HSE06 on r2SCAN geometries gives an In atom (neighbours O at 2.04, 2.04, 2.07, 2.25 and 2.33 Å; nearest metal In at 3.08 Å; 3.67 Å from the defect) at an O vacancy (charge +1; the missing O was bonded to 2 In and 1 Ga; nearest metals Ga at 1.3 Å, In at 1.9 Å, In at 2.7 Å, Ga at 3.3 Å and Zn at 3.6 Å) in low-density amorphous structure of InGaZnO4 at 5.53 grams per cubic centimetre (remark: not checked against measurements; a learned potential made the glass; this method's Ga and In couplings were 30 to 70% too small in two measured radicals; the isotropic part lacks core polarization; this form is never the stable one in HSE06) an isotropic ¹¹⁵In HFCC of 129 MHz, a smallest-magnitude principal value of the ¹¹⁵In hyperfine tensor of 125 MHz, a middle eigenvalue of the In-115 hyperfine matrix (ordered by magnitude) of 125 MHz and a ¹¹⁵In A-tensor principal value (largest by absolute value) of 136 MHz.